Simulation summary

We ran r²SCAN+rVV10 with HSE06 band edges on As vacancy in BaGe2As2 (space group P42mc) (in the growth that favours it most) and found that its E_form at the VBM (q = +1) is 1.42 eV, its E_form at the VBM (q = 0) is 1.47 eV and its E_form at the VBM (q = -1) is 1.67 eV.